Task: estimate the DD-PBE0 on HSE06 geometries result for a nearest-neighbor F_O–Ge_Si pair in alpha-quartz SiO2 (defect charge 0, electron spin 1/2, point symmetry ~C1).
Answer: total net spin on fluorine atoms 0.00 electrons, total net spin on germanium atoms 0.56 electrons, total net spin on oxygen atoms 0.43 electrons and total net spin on silicon atoms 0.01 electrons